Simulation summary

| compound | case | theory | remark | activation energy of non-dissociative desorption at 250 °C (Arrhenius) [eV] | log10(k_des/s⁻¹) for molecular desorption at 150 °C | log10(k_des/s⁻¹) for molecular desorption at 250 °C | log10(k_des/s⁻¹) for molecular desorption at 350 °C | log10(k_des/s⁻¹) for molecular desorption at 450 °C |
|---|---|---|---|---|---|---|---|---|
| amorphous HfO2 slab terminated by 6.7 F per nm² | Mo(CO)6 adsorbed, 1.19 nm² supercell | transition-state theory on optB88-vdW//r²SCAN+rVV10 | not checked against measurements; includes a rearrangement of the surface; one patch of a glass that a learned potential made; the slab has a lower form | 0.82 | 7.8 | 9.7 | 11.0 | 11.8 |